Computed values

Crystal & System & Functional & Remark & Relative energy ΔE referenced to 0.5 perovskite BaTiO$_{3}$ and 0.5 perovskite BaSnO$_{3}$ [meV per formula unit] \\
\hline
a (001) superlattice of perovskite BaTiO3 and BaSnO3 & 1 and 1 cation planes in turn, stress-free & HSE06 on r2SCAN+rVV10 geometries & not checked against measurements & -4.8 \\